Simulation summary

We ran r²SCAN on KNbS3 (R3m) and found that its calculated Eg is 0.73 eV.

When Zn2SSe (P63mc) (+3% biaxial strain in the (0001) plane) is calculated with GGA-PBE, the softest optical mode frequency at q = 0 (negative if unstable) is 44.72 cm-1.